Simulation summary

Formula, Space group, Functional, Result
Cs₂BiInCl₆, #14, r²SCAN+rVV10, volume 34.7 Å³ per atom
La₄Si₇, #20, r²SCAN, mean net atomic charge of La from Bader analysis 1.42 e; mean net atomic charge of Si from Bader analysis -0.81 e
PtTi₃N₂, #194, HSE06, theoretical E_gap with SO coupling 0.00 eV
Cs₂KCmI₆, #225, r²SCAN+rVV10, conduction-band density-of-states effective mass 16 mₑ; effective DOS N_c (T = 300 K) 1.6e+21 per cm³; separation between the lowest conduction band and the next one of the same spin 0.09 eV; energy distance to the bottom of the conduction band of opposite spin 0.71 eV; hole eff. mass 1.7 mₑ; hole density-of-states effective mass 6.5 mₑ
Ti₃V₂Zn, #123, r²SCAN, ρλ along the worst axis 47.4 ×10⁻¹⁶ Ω m²
Li2ZnSn2, I41/amd, r²SCAN, E_form -0.32 eV/atom
KBrF, #139, r²SCAN+rVV10, formation energy relative to the convex hull 0.0 meV atom⁻¹; cohesive energy 3.08 eV/atom; ρ 3.31 g cm⁻³
La₂Zn₅Al, #63, r²SCAN, 3p orbital population per Al atom (occupied states) 2.8; occupied Al 3p band centre relative to E_F -1.58 eV